Task: estimate the r2SCAN+rVV10 result for Zn₃MgO₄ [Cm].
Answer: κ_ph,a (300 K, r2SCAN BTE) 26.47 W m⁻¹ K⁻¹, lattice thermal cond. κ_latt ∥ b (T = 300 K, r2SCAN, Boltzmann eq.) 31.41 W m⁻¹ K⁻¹, c-axis phonon thermal conductivity κ_ph at T = 300 K (Boltzmann transport equation, r²SCAN meta-GGA) 25.63 W m⁻¹ K⁻¹, MFP below which phonons contribute 50% of κ_lat at 300 K (r²SCAN, BTE) 99.0 nm, directionally averaged lattice thermal conductivity κ_l at 300 K for a monoisotopic composition (Peierls–Boltzmann equation, r2SCAN) 30.21 W m⁻¹ K⁻¹ and fractional four-phonon contribution to the inverse lifetime of heat-carrying phonons at 300 K from Boltzmann transport theory at the r2SCAN level 8.8 %

Task: estimate the r2SCAN+rVV10 result for In₂BeHg₄Te₈ [I4̄m2].
Answer: κ_ph,a (300 K, r2SCAN BTE) 0.64 W m⁻¹ K⁻¹, lattice thermal cond. κ_latt ∥ b (T = 300 K, r2SCAN, Boltzmann eq.) 0.64 W m⁻¹ K⁻¹, c-axis phonon thermal conductivity κ_ph at T = 300 K (Boltzmann transport equation, r²SCAN meta-GGA) 0.60 W m⁻¹ K⁻¹, MFP below which phonons contribute 50% of κ_lat at 300 K (r²SCAN, BTE) 6.5 nm, directionally averaged lattice thermal conductivity κ_l at 300 K for a monoisotopic composition (Peierls–Boltzmann equation, r2SCAN) 0.63 W m⁻¹ K⁻¹ and fractional four-phonon contribution to the inverse lifetime of heat-carrying phonons at 300 K from Boltzmann transport theory at the r2SCAN level 30.4 %

Q: What does r2SCAN give for CuYS₂ [Pnma]?
A: The κ_ph,a (300 K, r2SCAN BTE) is 1.74 W m⁻¹ K⁻¹, the lattice thermal cond. κ_latt ∥ b (T = 300 K, r2SCAN, Boltzmann eq.) is 2.03 W m⁻¹ K⁻¹, the c-axis phonon thermal conductivity κ_ph at T = 300 K (Boltzmann transport equation, r²SCAN meta-GGA) is 1.49 W m⁻¹ K⁻¹, the MFP below which phonons contribute 50% of κ_lat at 300 K (r²SCAN, BTE) is 25.6 nm, the directionally averaged lattice thermal conductivity κ_l at 300 K for a monoisotopic composition (Peierls–Boltzmann equation, r2SCAN) is 1.76 W m⁻¹ K⁻¹ and the fractional four-phonon contribution to the inverse lifetime of heat-carrying phonons at 300 K from Boltzmann transport theory at the r2SCAN level is 21.7 %.

Q: What does r2SCAN+rVV10 give for Al₄CdAs₄Se [R3m]?
A: The κ_ph,a (300 K, r2SCAN BTE) is 20.38 W m⁻¹ K⁻¹, the lattice thermal cond. κ_latt ∥ b (T = 300 K, r2SCAN, Boltzmann eq.) is 20.38 W m⁻¹ K⁻¹, the c-axis phonon thermal conductivity κ_ph at T = 300 K (Boltzmann transport equation, r²SCAN meta-GGA) is 5.26 W m⁻¹ K⁻¹, the MFP below which phonons contribute 50% of κ_lat at 300 K (r²SCAN, BTE) is 72.8 nm, the directionally averaged lattice thermal conductivity κ_l at 300 K for a monoisotopic composition (Peierls–Boltzmann equation, r2SCAN) is 15.47 W m⁻¹ K⁻¹ and the fractional four-phonon contribution to the inverse lifetime of heat-carrying phonons at 300 K from Boltzmann transport theory at the r2SCAN level is 17.4 %.

Q: What does r2SCAN+rVV10 give for InGeTe [R-3m] (remark: without scattering by electrons)?
A: The κ_ph,a (300 K, r2SCAN BTE) is 13.37 W m⁻¹ K⁻¹, the lattice thermal cond. κ_latt ∥ b (T = 300 K, r2SCAN, Boltzmann eq.) is 13.37 W m⁻¹ K⁻¹, the c-axis phonon thermal conductivity κ_ph at T = 300 K (Boltzmann transport equation, r²SCAN meta-GGA) is 1.70 W m⁻¹ K⁻¹, the directionally averaged lattice thermal conductivity κ_l at 300 K for a monoisotopic composition (Peierls–Boltzmann equation, r2SCAN) is 10.00 W m⁻¹ K⁻¹ and the lattice contribution to the thermal conductivity at 300 K, maximized over direction (Boltzmann equation, r2SCAN functional) is 13.37 W m⁻¹ K⁻¹.

Q: What does r2SCAN+rVV10 give for ZrGeTe3 [Pnma]?
A: The κ_ph,a (300 K, r2SCAN BTE) is 0.56 W m⁻¹ K⁻¹, the lattice thermal cond. κ_latt ∥ b (T = 300 K, r2SCAN, Boltzmann eq.) is 3.75 W m⁻¹ K⁻¹, the c-axis phonon thermal conductivity κ_ph at T = 300 K (Boltzmann transport equation, r²SCAN meta-GGA) is 0.47 W m⁻¹ K⁻¹, the MFP below which phonons contribute 50% of κ_lat at 300 K (r²SCAN, BTE) is 15.4 nm, the fractional four-phonon contribution to the inverse lifetime of heat-carrying phonons at 300 K from Boltzmann transport theory at the r2SCAN level is 9.5 % and the lattice contribution to the thermal conductivity at 300 K, maximized over direction (Boltzmann equation, r2SCAN functional) is 3.75 W m⁻¹ K⁻¹.

Q: What does r2SCAN give for La₂Sr₂O₅ [Cmce]?
A: The κ_ph,a (300 K, r2SCAN BTE) is 2.28 W m⁻¹ K⁻¹, the lattice thermal cond. κ_latt ∥ b (T = 300 K, r2SCAN, Boltzmann eq.) is 1.88 W m⁻¹ K⁻¹, the c-axis phonon thermal conductivity κ_ph at T = 300 K (Boltzmann transport equation, r²SCAN meta-GGA) is 2.30 W m⁻¹ K⁻¹, the MFP below which phonons contribute 50% of κ_lat at 300 K (r²SCAN, BTE) is 10.1 nm, the directionally averaged lattice thermal conductivity κ_l at 300 K for a monoisotopic composition (Peierls–Boltzmann equation, r2SCAN) is 2.15 W m⁻¹ K⁻¹ and the fractional four-phonon contribution to the inverse lifetime of heat-carrying phonons at 300 K from Boltzmann transport theory at the r2SCAN level is 10.7 %.

Task: estimate the r2SCAN result for CuPtF6 [P-1] (remark: without scattering by spins).
Answer: κ_ph,a (300 K, r2SCAN BTE) 3.14 W m⁻¹ K⁻¹, lattice thermal cond. κ_latt ∥ b (T = 300 K, r2SCAN, Boltzmann eq.) 2.97 W m⁻¹ K⁻¹, c-axis phonon thermal conductivity κ_ph at T = 300 K (Boltzmann transport equation, r²SCAN meta-GGA) 3.23 W m⁻¹ K⁻¹, directionally averaged lattice thermal conductivity κ_l at 300 K for a monoisotopic composition (Peierls–Boltzmann equation, r2SCAN) 3.14 W m⁻¹ K⁻¹ and lattice contribution to the thermal conductivity at 300 K, maximized over direction (Boltzmann equation, r2SCAN functional) 3.44 W m⁻¹ K⁻¹

Task: estimate the r2SCAN result for FeCaO₄ [P2/c] (remark: without scattering by spins).
Answer: κ_ph,a (300 K, r2SCAN BTE) 3.31 W m⁻¹ K⁻¹, lattice thermal cond. κ_latt ∥ b (T = 300 K, r2SCAN, Boltzmann eq.) 2.06 W m⁻¹ K⁻¹, c-axis phonon thermal conductivity κ_ph at T = 300 K (Boltzmann transport equation, r²SCAN meta-GGA) 5.41 W m⁻¹ K⁻¹, directionally averaged lattice thermal conductivity κ_l at 300 K for a monoisotopic composition (Peierls–Boltzmann equation, r2SCAN) 3.57 W m⁻¹ K⁻¹ and lattice contribution to the thermal conductivity at 300 K, maximized over direction (Boltzmann equation, r2SCAN functional) 5.42 W m⁻¹ K⁻¹

Q: What does r2SCAN+rVV10 give for Pt₃Cs₂Se₄ [Fmmm]?
A: The κ_ph,a (300 K, r2SCAN BTE) is 2.89 W m⁻¹ K⁻¹, the lattice thermal cond. κ_latt ∥ b (T = 300 K, r2SCAN, Boltzmann eq.) is 2.62 W m⁻¹ K⁻¹, the c-axis phonon thermal conductivity κ_ph at T = 300 K (Boltzmann transport equation, r²SCAN meta-GGA) is 0.48 W m⁻¹ K⁻¹, the MFP below which phonons contribute 50% of κ_lat at 300 K (r²SCAN, BTE) is 16.7 nm, the directionally averaged lattice thermal conductivity κ_l at 300 K for a monoisotopic composition (Peierls–Boltzmann equation, r2SCAN) is 2.03 W m⁻¹ K⁻¹ and the fractional four-phonon contribution to the inverse lifetime of heat-carrying phonons at 300 K from Boltzmann transport theory at the r2SCAN level is 15.3 %.

Task: estimate the r2SCAN+rVV10 result for NbI₂Cl₂ [Immm].
Answer: κ_ph,a (300 K, r2SCAN BTE) 4.14 W m⁻¹ K⁻¹, lattice thermal cond. κ_latt ∥ b (T = 300 K, r2SCAN, Boltzmann eq.) 0.97 W m⁻¹ K⁻¹, c-axis phonon thermal conductivity κ_ph at T = 300 K (Boltzmann transport equation, r²SCAN meta-GGA) 0.84 W m⁻¹ K⁻¹, MFP below which phonons contribute 50% of κ_lat at 300 K (r²SCAN, BTE) 23.9 nm, directionally averaged lattice thermal conductivity κ_l at 300 K for a monoisotopic composition (Peierls–Boltzmann equation, r2SCAN) 2.00 W m⁻¹ K⁻¹ and fractional four-phonon contribution to the inverse lifetime of heat-carrying phonons at 300 K from Boltzmann transport theory at the r2SCAN level 17.4 %

Q: What does r2SCAN give for Sn₄TiO₁₀ [P1̄]?
A: The κ_ph,a (300 K, r2SCAN BTE) is 17.73 W m⁻¹ K⁻¹, the lattice thermal cond. κ_latt ∥ b (T = 300 K, r2SCAN, Boltzmann eq.) is 19.89 W m⁻¹ K⁻¹, the c-axis phonon thermal conductivity κ_ph at T = 300 K (Boltzmann transport equation, r²SCAN meta-GGA) is 19.61 W m⁻¹ K⁻¹, the MFP below which phonons contribute 50% of κ_lat at 300 K (r²SCAN, BTE) is 81.3 nm, the directionally averaged lattice thermal conductivity κ_l at 300 K for a monoisotopic composition (Peierls–Boltzmann equation, r2SCAN) is 19.76 W m⁻¹ K⁻¹ and the fractional four-phonon contribution to the inverse lifetime of heat-carrying phonons at 300 K from Boltzmann transport theory at the r2SCAN level is 3.6 %.

Q: What does r2SCAN give for RbSb₂Se₄ [P1̄]?
A: The κ_ph,a (300 K, r2SCAN BTE) is 0.39 W m⁻¹ K⁻¹, the lattice thermal cond. κ_latt ∥ b (T = 300 K, r2SCAN, Boltzmann eq.) is 0.68 W m⁻¹ K⁻¹, the c-axis phonon thermal conductivity κ_ph at T = 300 K (Boltzmann transport equation, r²SCAN meta-GGA) is 0.46 W m⁻¹ K⁻¹, the MFP below which phonons contribute 50% of κ_lat at 300 K (r²SCAN, BTE) is 7.9 nm, the directionally averaged lattice thermal conductivity κ_l at 300 K for a monoisotopic composition (Peierls–Boltzmann equation, r2SCAN) is 0.51 W m⁻¹ K⁻¹ and the fractional four-phonon contribution to the inverse lifetime of heat-carrying phonons at 300 K from Boltzmann transport theory at the r2SCAN level is 11.6 %.

Q: What does r2SCAN give for half-Heusler SnPtTi?
A: The κ_ph,a (300 K, r2SCAN BTE) is 18.56 W m⁻¹ K⁻¹, the lattice thermal cond. κ_latt ∥ b (T = 300 K, r2SCAN, Boltzmann eq.) is 18.56 W m⁻¹ K⁻¹, the c-axis phonon thermal conductivity κ_ph at T = 300 K (Boltzmann transport equation, r²SCAN meta-GGA) is 18.56 W m⁻¹ K⁻¹, the MFP below which phonons contribute 50% of κ_lat at 300 K (r²SCAN, BTE) is 144.0 nm, the directionally averaged lattice thermal conductivity κ_l at 300 K for a monoisotopic composition (Peierls–Boltzmann equation, r2SCAN) is 19.05 W m⁻¹ K⁻¹ and the fractional four-phonon contribution to the inverse lifetime of heat-carrying phonons at 300 K from Boltzmann transport theory at the r2SCAN level is 4.4 %.

Task: estimate the r2SCAN result for Mg3Ti2O7 [Cmc21].
Answer: κ_ph,a (300 K, r2SCAN BTE) 3.66 W m⁻¹ K⁻¹, lattice thermal cond. κ_latt ∥ b (T = 300 K, r2SCAN, Boltzmann eq.) 4.06 W m⁻¹ K⁻¹, c-axis phonon thermal conductivity κ_ph at T = 300 K (Boltzmann transport equation, r²SCAN meta-GGA) 3.74 W m⁻¹ K⁻¹, MFP below which phonons contribute 50% of κ_lat at 300 K (r²SCAN, BTE) 20.3 nm, directionally averaged lattice thermal conductivity κ_l at 300 K for a monoisotopic composition (Peierls–Boltzmann equation, r2SCAN) 3.83 W m⁻¹ K⁻¹ and fractional four-phonon contribution to the inverse lifetime of heat-carrying phonons at 300 K from Boltzmann transport theory at the r2SCAN level 11.4 %

Task: estimate the r2SCAN result for Al₂CTe [I4̄2d].
Answer: κ_ph,a (300 K, r2SCAN BTE) 19.52 W m⁻¹ K⁻¹, lattice thermal cond. κ_latt ∥ b (T = 300 K, r2SCAN, Boltzmann eq.) 19.52 W m⁻¹ K⁻¹, c-axis phonon thermal conductivity κ_ph at T = 300 K (Boltzmann transport equation, r²SCAN meta-GGA) 22.65 W m⁻¹ K⁻¹, MFP below which phonons contribute 50% of κ_lat at 300 K (r²SCAN, BTE) 188.0 nm, directionally averaged lattice thermal conductivity κ_l at 300 K for a monoisotopic composition (Peierls–Boltzmann equation, r2SCAN) 21.84 W m⁻¹ K⁻¹ and fractional four-phonon contribution to the inverse lifetime of heat-carrying phonons at 300 K from Boltzmann transport theory at the r2SCAN level 3.4 %

Task: estimate the r2SCAN result for Cd₃Te₂S [P3m1].
Answer: κ_ph,a (300 K, r2SCAN BTE) 3.77 W m⁻¹ K⁻¹, lattice thermal cond. κ_latt ∥ b (T = 300 K, r2SCAN, Boltzmann eq.) 3.77 W m⁻¹ K⁻¹, c-axis phonon thermal conductivity κ_ph at T = 300 K (Boltzmann transport equation, r²SCAN meta-GGA) 3.56 W m⁻¹ K⁻¹, MFP below which phonons contribute 50% of κ_lat at 300 K (r²SCAN, BTE) 119.1 nm, directionally averaged lattice thermal conductivity κ_l at 300 K for a monoisotopic composition (Peierls–Boltzmann equation, r2SCAN) 3.74 W m⁻¹ K⁻¹ and fractional four-phonon contribution to the inverse lifetime of heat-carrying phonons at 300 K from Boltzmann transport theory at the r2SCAN level 26.6 %

Task: estimate the r2SCAN result for Ta₄SrO₁₀ [P1].
Answer: κ_ph,a (300 K, r2SCAN BTE) 5.62 W m⁻¹ K⁻¹, lattice thermal cond. κ_latt ∥ b (T = 300 K, r2SCAN, Boltzmann eq.) 5.12 W m⁻¹ K⁻¹, c-axis phonon thermal conductivity κ_ph at T = 300 K (Boltzmann transport equation, r²SCAN meta-GGA) 4.04 W m⁻¹ K⁻¹, MFP below which phonons contribute 50% of κ_lat at 300 K (r²SCAN, BTE) 49.1 nm, directionally averaged lattice thermal conductivity κ_l at 300 K for a monoisotopic composition (Peierls–Boltzmann equation, r2SCAN) 5.04 W m⁻¹ K⁻¹ and fractional four-phonon contribution to the inverse lifetime of heat-carrying phonons at 300 K from Boltzmann transport theory at the r2SCAN level 3.0 %

Q: What does r2SCAN+rVV10 give for InAgSiSe₄ [I4̄]?
A: The κ_ph,a (300 K, r2SCAN BTE) is 2.15 W m⁻¹ K⁻¹, the lattice thermal cond. κ_latt ∥ b (T = 300 K, r2SCAN, Boltzmann eq.) is 2.15 W m⁻¹ K⁻¹, the c-axis phonon thermal conductivity κ_ph at T = 300 K (Boltzmann transport equation, r²SCAN meta-GGA) is 1.93 W m⁻¹ K⁻¹, the MFP below which phonons contribute 50% of κ_lat at 300 K (r²SCAN, BTE) is 72.7 nm, the directionally averaged lattice thermal conductivity κ_l at 300 K for a monoisotopic composition (Peierls–Boltzmann equation, r2SCAN) is 2.10 W m⁻¹ K⁻¹ and the fractional four-phonon contribution to the inverse lifetime of heat-carrying phonons at 300 K from Boltzmann transport theory at the r2SCAN level is 14.8 %.

Task: estimate the r2SCAN result for Mg₂BaO₃ [Immm].
Answer: κ_ph,a (300 K, r2SCAN BTE) 9.56 W m⁻¹ K⁻¹, lattice thermal cond. κ_latt ∥ b (T = 300 K, r2SCAN, Boltzmann eq.) 11.14 W m⁻¹ K⁻¹, c-axis phonon thermal conductivity κ_ph at T = 300 K (Boltzmann transport equation, r²SCAN meta-GGA) 7.90 W m⁻¹ K⁻¹, MFP below which phonons contribute 50% of κ_lat at 300 K (r²SCAN, BTE) 12.0 nm, directionally averaged lattice thermal conductivity κ_l at 300 K for a monoisotopic composition (Peierls–Boltzmann equation, r2SCAN) 9.73 W m⁻¹ K⁻¹ and fractional four-phonon contribution to the inverse lifetime of heat-carrying phonons at 300 K from Boltzmann transport theory at the r2SCAN level 7.3 %

Q: What does r2SCAN give for B6O [R-3m]?
A: The κ_ph,a (300 K, r2SCAN BTE) is 269.16 W m⁻¹ K⁻¹, the lattice thermal cond. κ_latt ∥ b (T = 300 K, r2SCAN, Boltzmann eq.) is 269.16 W m⁻¹ K⁻¹, the c-axis phonon thermal conductivity κ_ph at T = 300 K (Boltzmann transport equation, r²SCAN meta-GGA) is 200.44 W m⁻¹ K⁻¹, the MFP below which phonons contribute 50% of κ_lat at 300 K (r²SCAN, BTE) is 733.8 nm, the directionally averaged lattice thermal conductivity κ_l at 300 K for a monoisotopic composition (Peierls–Boltzmann equation, r2SCAN) is 282.98 W m⁻¹ K⁻¹ and the fractional four-phonon contribution to the inverse lifetime of heat-carrying phonons at 300 K from Boltzmann transport theory at the r2SCAN level is 0.9 %.

Task: estimate the r2SCAN result for Cu2GeTe2Se [Cmc21] (remark: without scattering by electrons).
Answer: κ_ph,a (300 K, r2SCAN BTE) 5.36 W m⁻¹ K⁻¹, lattice thermal cond. κ_latt ∥ b (T = 300 K, r2SCAN, Boltzmann eq.) 4.70 W m⁻¹ K⁻¹, c-axis phonon thermal conductivity κ_ph at T = 300 K (Boltzmann transport equation, r²SCAN meta-GGA) 4.50 W m⁻¹ K⁻¹, directionally averaged lattice thermal conductivity κ_l at 300 K for a monoisotopic composition (Peierls–Boltzmann equation, r2SCAN) 4.93 W m⁻¹ K⁻¹ and lattice contribution to the thermal conductivity at 300 K, maximized over direction (Boltzmann equation, r2SCAN functional) 5.36 W m⁻¹ K⁻¹

Q: What does r2SCAN+rVV10 give for InNa₅S₄ [P2₁/m]?
A: The κ_ph,a (300 K, r2SCAN BTE) is 1.05 W m⁻¹ K⁻¹, the lattice thermal cond. κ_latt ∥ b (T = 300 K, r2SCAN, Boltzmann eq.) is 1.12 W m⁻¹ K⁻¹, the c-axis phonon thermal conductivity κ_ph at T = 300 K (Boltzmann transport equation, r²SCAN meta-GGA) is 1.00 W m⁻¹ K⁻¹, the MFP below which phonons contribute 50% of κ_lat at 300 K (r²SCAN, BTE) is 12.3 nm, the directionally averaged lattice thermal conductivity κ_l at 300 K for a monoisotopic composition (Peierls–Boltzmann equation, r2SCAN) is 1.06 W m⁻¹ K⁻¹ and the fractional four-phonon contribution to the inverse lifetime of heat-carrying phonons at 300 K from Boltzmann transport theory at the r2SCAN level is 14.8 %.

Task: estimate the r2SCAN result for BaNb4O10 [P1] (remark: without scattering by electrons).
Answer: κ_ph,a (300 K, r2SCAN BTE) 5.90 W m⁻¹ K⁻¹, lattice thermal cond. κ_latt ∥ b (T = 300 K, r2SCAN, Boltzmann eq.) 5.71 W m⁻¹ K⁻¹, c-axis phonon thermal conductivity κ_ph at T = 300 K (Boltzmann transport equation, r²SCAN meta-GGA) 3.39 W m⁻¹ K⁻¹, directionally averaged lattice thermal conductivity κ_l at 300 K for a monoisotopic composition (Peierls–Boltzmann equation, r2SCAN) 5.04 W m⁻¹ K⁻¹ and lattice contribution to the thermal conductivity at 300 K, maximized over direction (Boltzmann equation, r2SCAN functional) 7.37 W m⁻¹ K⁻¹

Q: What does r2SCAN give for Zn₄MgO₅ [P3m1]?
A: The κ_ph,a (300 K, r2SCAN BTE) is 35.78 W m⁻¹ K⁻¹, the lattice thermal cond. κ_latt ∥ b (T = 300 K, r2SCAN, Boltzmann eq.) is 35.78 W m⁻¹ K⁻¹, the c-axis phonon thermal conductivity κ_ph at T = 300 K (Boltzmann transport equation, r²SCAN meta-GGA) is 19.00 W m⁻¹ K⁻¹, the MFP below which phonons contribute 50% of κ_lat at 300 K (r²SCAN, BTE) is 76.7 nm, the directionally averaged lattice thermal conductivity κ_l at 300 K for a monoisotopic composition (Peierls–Boltzmann equation, r2SCAN) is 33.07 W m⁻¹ K⁻¹ and the Γ_4ph/Γ_total of heat-carrying phonons (r2SCAN, 300 K) is 9.1 %.

When NbLiO3 (R3c) is measured, the thermal conductivity is 4.5 W/(m K) (single crystal, in the basal plane, 300 K) and the thermal conductivity is 4.4 W/(m K) (single crystal, along c, 300 K).
Q: What does r2SCAN give for ferroelectric NbLiO₃ [R3c]?
A: The κ_ph,a (300 K, r2SCAN BTE) is 4.09 W m⁻¹ K⁻¹, the lattice thermal cond. κ_latt ∥ b (T = 300 K, r2SCAN, Boltzmann eq.) is 4.09 W m⁻¹ K⁻¹, the c-axis phonon thermal conductivity κ_ph at T = 300 K (Boltzmann transport equation, r²SCAN meta-GGA) is 5.54 W m⁻¹ K⁻¹, the MFP below which phonons contribute 50% of κ_lat at 300 K (r²SCAN, BTE) is 14.1 nm, the directionally averaged lattice thermal conductivity κ_l at 300 K for a monoisotopic composition (Peierls–Boltzmann equation, r2SCAN) is 4.59 W m⁻¹ K⁻¹ and the fractional four-phonon contribution to the inverse lifetime of heat-carrying phonons at 300 K from Boltzmann transport theory at the r2SCAN level is 7.0 %.

Task: estimate the r2SCAN result for Tl2SnO3 [Pnma].
Answer: κ_ph,a (300 K, r2SCAN BTE) 0.73 W m⁻¹ K⁻¹, lattice thermal cond. κ_latt ∥ b (T = 300 K, r2SCAN, Boltzmann eq.) 3.22 W m⁻¹ K⁻¹, c-axis phonon thermal conductivity κ_ph at T = 300 K (Boltzmann transport equation, r²SCAN meta-GGA) 0.45 W m⁻¹ K⁻¹, MFP below which phonons contribute 50% of κ_lat at 300 K (r²SCAN, BTE) 5.2 nm, directionally averaged lattice thermal conductivity κ_l at 300 K for a monoisotopic composition (Peierls–Boltzmann equation, r2SCAN) 1.48 W m⁻¹ K⁻¹ and fractional four-phonon contribution to the inverse lifetime of heat-carrying phonons at 300 K from Boltzmann transport theory at the r2SCAN level 14.5 %

Task: estimate the r2SCAN result for PdMn₃S₆ [R3̄] (remark: without scattering by electrons or spins; metallic, and in good metals electrons carry most of the heat; the lattice part leaves out scattering by electrons, so may be too high).
Answer: κ_ph,a (300 K, r2SCAN BTE) 3.42 W m⁻¹ K⁻¹, lattice thermal cond. κ_latt ∥ b (T = 300 K, r2SCAN, Boltzmann eq.) 3.42 W m⁻¹ K⁻¹, c-axis phonon thermal conductivity κ_ph at T = 300 K (Boltzmann transport equation, r²SCAN meta-GGA) 2.02 W m⁻¹ K⁻¹, directionally averaged lattice thermal conductivity κ_l at 300 K for a monoisotopic composition (Peierls–Boltzmann equation, r2SCAN) 2.97 W m⁻¹ K⁻¹ and lattice contribution to the thermal conductivity at 300 K, maximized over direction (Boltzmann equation, r2SCAN functional) 3.42 W m⁻¹ K⁻¹

Q: What does r2SCAN give for Be₂ZnSe₃ [Cc]?
A: The κ_ph,a (300 K, r2SCAN BTE) is 20.10 W m⁻¹ K⁻¹, the lattice thermal cond. κ_latt ∥ b (T = 300 K, r2SCAN, Boltzmann eq.) is 17.52 W m⁻¹ K⁻¹, the c-axis phonon thermal conductivity κ_ph at T = 300 K (Boltzmann transport equation, r²SCAN meta-GGA) is 20.32 W m⁻¹ K⁻¹, the MFP below which phonons contribute 50% of κ_lat at 300 K (r²SCAN, BTE) is 201.9 nm, the directionally averaged lattice thermal conductivity κ_l at 300 K for a monoisotopic composition (Peierls–Boltzmann equation, r2SCAN) is 20.93 W m⁻¹ K⁻¹ and the fractional four-phonon contribution to the inverse lifetime of heat-carrying phonons at 300 K from Boltzmann transport theory at the r2SCAN level is 6.1 %.

Q: What does r2SCAN give for Ga₄GeSb₂Se [I4̄2m]?
A: The κ_ph,a (300 K, r2SCAN BTE) is 9.04 W m⁻¹ K⁻¹, the lattice thermal cond. κ_latt ∥ b (T = 300 K, r2SCAN, Boltzmann eq.) is 9.04 W m⁻¹ K⁻¹, the c-axis phonon thermal conductivity κ_ph at T = 300 K (Boltzmann transport equation, r²SCAN meta-GGA) is 8.21 W m⁻¹ K⁻¹, the MFP below which phonons contribute 50% of κ_lat at 300 K (r²SCAN, BTE) is 90.2 nm, the directionally averaged lattice thermal conductivity κ_l at 300 K for a monoisotopic composition (Peierls–Boltzmann equation, r2SCAN) is 8.91 W m⁻¹ K⁻¹ and the fractional four-phonon contribution to the inverse lifetime of heat-carrying phonons at 300 K from Boltzmann transport theory at the r2SCAN level is 10.1 %.

Measurements on SnCdP2 (I-42d) find a thermal conductivity of 14 W/(m K) (chalcopyrite, 300 K).
Task: estimate the r2SCAN+rVV10 result for SnCdP₂ chalcopyrite.
Answer: κ_ph,a (300 K, r2SCAN BTE) 16.68 W m⁻¹ K⁻¹, lattice thermal cond. κ_latt ∥ b (T = 300 K, r2SCAN, Boltzmann eq.) 16.68 W m⁻¹ K⁻¹, c-axis phonon thermal conductivity κ_ph at T = 300 K (Boltzmann transport equation, r²SCAN meta-GGA) 16.78 W m⁻¹ K⁻¹, MFP below which phonons contribute 50% of κ_lat at 300 K (r²SCAN, BTE) 309.8 nm, directionally averaged lattice thermal conductivity κ_l at 300 K for a monoisotopic composition (Peierls–Boltzmann equation, r2SCAN) 17.47 W m⁻¹ K⁻¹ and fractional four-phonon contribution to the inverse lifetime of heat-carrying phonons at 300 K from Boltzmann transport theory at the r2SCAN level 18.9 %

Task: estimate the r2SCAN result for MgTe [F4̄3m].
Answer: κ_ph,a (300 K, r2SCAN BTE) 18.18 W m⁻¹ K⁻¹, lattice thermal cond. κ_latt ∥ b (T = 300 K, r2SCAN, Boltzmann eq.) 18.18 W m⁻¹ K⁻¹, c-axis phonon thermal conductivity κ_ph at T = 300 K (Boltzmann transport equation, r²SCAN meta-GGA) 18.18 W m⁻¹ K⁻¹, MFP below which phonons contribute 50% of κ_lat at 300 K (r²SCAN, BTE) 123.3 nm, directionally averaged lattice thermal conductivity κ_l at 300 K for a monoisotopic composition (Peierls–Boltzmann equation, r2SCAN) 19.29 W m⁻¹ K⁻¹ and fractional four-phonon contribution to the inverse lifetime of heat-carrying phonons at 300 K from Boltzmann transport theory at the r2SCAN level 18.7 %